- amorphous HfO<sub>2</sub> with 6.7 F atoms/nm², surface O atom (bonded to O and 3 Hf; 4.7 Å below the adsorbate-free surface's top heavy atom; one of 2 alike) beside reacted ClF3 (split into ClF2 (on Hf) and F (on Hf)), adsorbate coverage of 0.84 per nm²: r2SCAN on r2SCAN+rVV10 geometries (remark: one small patch, and a learned potential made the glass; the surface is metastable, as it has a lower form; other products may be lower) net Bader charge of the oxygen atom in the ground state -0.69 e, highest minus lowest initial-state O 1s core-level shift (CLS) among like atoms 0.31 eV
- hydroxylated monoclinic ZrO<sub>2</sub>(-111) surface (4.5 bridging OH/nm²), surface O atom (bonded to 3 Zr, and to Si of the adsorbate; 0.8 Å below the adsorbate-free surface's top heavy atom) beside intact adsorbed Si(nPr)(OMe)3, adsorbate coverage of 0.75 per nm²: r2SCAN on r2SCAN+rVV10 geometries (remark: a bond of the surface opens) net Bader charge of the oxygen atom in the ground state -1.47 e, Bader charge on core-ionised O, counting the hole's positive charge -0.88 e
- hydroxylated alpha-phase Al<sub>2</sub>O<sub>3</sub> (0001) with 15.3 × 10¹⁴ bridging OH groups per cm², surface O atom (bonded to 2 Al, and to Sb of the adsorbate; accepting an H bond from O; level with the adsorbate-free surface's top heavy atom) beside the adsorbed product of the step O-H* + Sb(OEt)3 → O-Sb(OEt)2* + EtOH, adsorbate coverage of 0.73 per nm²: r2SCAN on r2SCAN+rVV10 geometries (remark: the product may have lower forms; less sure, as electrons probably drifted into a level that the hole pulls down) Bader charge on core-ionised O, counting the hole's positive charge -0.87 e
- β-Ga<sub>2</sub>O<sub>3</sub> (C2/m), complex of Zn incorporated on the Ga sublattice and an O vacancy defect (Zn<sub>Ga</sub>–Vac<sub>O</sub>), -1 charge state, on the oxygen site coordinated by 3 Ga at 1.84 to 1.94 Å and the gallium site coordinated by 6 O at 1.94 to 2.07 Å: r2SCAN (remark: the vacancy's electrons may be shared out unevenly) average partial charge from Bader analysis of 2 oxygen atoms 2.3 Å away from the defect center -1.29 e, average partial charge from Bader analysis of 2 gallium atoms 2.3 Å away from the defect center 1.31 e, average partial charge from Bader analysis of 2 oxygen atoms 2.4 Å away from the defect center -1.30 e, O Bader charge (one atom, 2.9 Å from the defect center) -1.31 e, O Bader charge (one atom, 3.0 Å from the defect center) -1.31 e, average partial charge from Bader analysis of 3 oxygen atoms 3.1 Å away from the defect center -1.30 e
- α-quartz SiO<sub>2</sub>(0001) with a geminal silanol density of 9.7 nm⁻², surface O atom (bonded to Si; accepting 2 H bonds from O; 0.2 Å below the adsorbate-free surface's top heavy atom) beside reacted Al(NMe2)3 (turned into C6H20AlN3 (with H2 from the slab, on O)), adsorbate coverage of 0.70 per nm²: r2SCAN on r2SCAN+rVV10 geometries (remark: other products may be lower) net Bader charge of the oxygen atom in the ground state -1.52 e, Bader charge on core-ionised O, counting the hole's positive charge -0.85 e